Computed values

DFT-PBEsol gives CdBeSe2 (space group I-42d) a ΔE_f of -0.66 eV per atom.
PET-OMat-S (machine-learned potential) gives ordered CdS0.25Se0.25Te0.5 (space group R3m) a ΔE_f of -0.52 eV per atom.